{"compound": "the reaction CH2CHCHO* → CH2CHCO* + H* on Ru(0001)", "method": "r2SCAN+rVV10//rev-vdW-DF2", "remark": "not checked against measurements", "ΔE of reaction with adsorbates at infinite separation [eV]": -0.42}
{"compound": "Ir(111) with 3.9 O per nm² on its terrace", "system": "etch step *IrO + *O → IrO2(g) (the Ir is an adatom, and takes O from the terrace), 1.02 nm² cell", "method": "RPBE//r2SCAN+rVV10", "remark": "not checked against measurements; a structure isn't fully relaxed", "reaction energy to the most stable adsorbed product state found [eV]": -0.30}
{"compound": "the reaction CH3CH* → CH2CH* + H* on Al/Rh-terminated RhAl(110)", "method": "rev-vdW-DF2", "remark": "not checked against measurements", "ΔE of reaction with adsorbates at infinite separation [eV]": -0.34}
{"compound": "pristine NiAl(110)", "system": "reaction Hf(NMe2)4 → C8H23HfN4* + H* (by C-H scission; Hf(NMe2)4 = tetrakis(dimethylamido)hafnium) at a full inhibitor layer of aniline (bound by aniline → C6H6N* + ½ H2; 4.3 per nm²), less one molecule per cell,, 0.92 nm² periodic slab model", "method": "optB88-vdW//r2SCAN+rVV10", "remark": "not checked against measurements; a product has no bond to the surface, and might desorb", "ΔE, separated reactants → adsorbed products [eV]": -0.37}
{"compound": "TiN(111), with a full layer of O in the places of the next N, and H on one O in three, carrying the product of O-H* + MoO2Cl2 → O-MoO2Cl* + HCl", "system": "reaction MoO2Cl* + H2 → MoHO2* + HCl, 0.93 nm² periodic slab model", "method": "RPBE//r2SCAN+rVV10", "remark": "not checked against measurements", "overall reaction energy, separated reactants to separated products [eV]": 1.19}
{"compound": "CH₃C(CH₂)(CH₃)N* dissociation to CH₃C(CH₂)CH₃* + N* at the (110) surface of tungsten", "method": "optB88-vdW//rev-vdW-DF2", "remark": "not checked against measurements", "ΔE of reaction with adsorbates at infinite separation [eV]": -0.42}
{"compound": "bare Co(0001) slab", "system": "reaction Ru(tmm)(CO)3 → C7H5O3Ru* + H* (by C-H scission; Ru(tmm)(CO)3 = tricarbonyl(trimethylenemethane)ruthenium) at a full inhibitor layer of ethanol (bound by EtOH → C2H5O* + ½ H2; 5.4 per nm²), 1.47 nm² periodic slab model", "method": "optB88-vdW//r2SCAN+rVV10", "remark": "not checked against measurements; the inhibitors move aside, over an unknown barrier", "ΔE, separated reactants → adsorbed products [eV]": 0.92}
{"compound": "AlBr₂(ads) → AlBr(ads) + Br(ads) on Al-terminated γ-TiAl(110)", "method": "rev-vdW-DF2", "remark": "this method puts whole depositions too far uphill", "ΔE of reaction with adsorbates at infinite separation [eV]": 0.22}
{"compound": "the reaction TaF5* + AlH3* → AlH3F* + TaF4* on Al-terminated Al3Ta(110)", "method": "r2SCAN+rVV10//rev-vdW-DF2", "remark": "this method puts whole depositions too far uphill", "ΔE of reaction with adsorbates at infinite separation [eV]": -0.07}
{"compound": "amorphous SiBCN containing 8 atomic percent hydrogen (modeled as Si₂₈B₂₄N₅₄C₈H₁₀)", "system": "reaction Si-N + H2 → Si-H + H-N of one molecule with one Si-N bond, site: one bond selected for low TS energy, length: 1.82 Å, attacked Si neighbours: 4 N, leaving N neighbours: 1 B + 2 Si, angles to the bond at N: 78°, 136°", "method": "PBE0-D3(BJ) on r2SCAN+rVV10 geometries", "remark": "the same calculation in r2SCAN+rVV10 missed its lab check on reaction energies; the glass is a bond-switching model; other bonds change too; this glass's gap and easiest reactions may be those of defects; the molecule splits at another bond first", "reaction energy ΔE referenced to the isolated molecule and the bare glass, negative if favorable [eV]": 0.04}
{"compound": "the reaction SiBrI2* → SiI2* + Br* on Si-terminated C54-TiSi2(111)", "method": "RPBE//rev-vdW-DF2", "remark": "not checked against measurements", "ΔE of reaction with adsorbates at infinite separation [eV]": -0.10}
{"compound": "the reaction SiI(CH3)3* → Si(CH3)3* + I* on Mo(110)", "method": "RPBE//rev-vdW-DF2", "remark": "not checked against measurements", "ΔE of reaction with adsorbates at infinite separation [eV]": -1.30}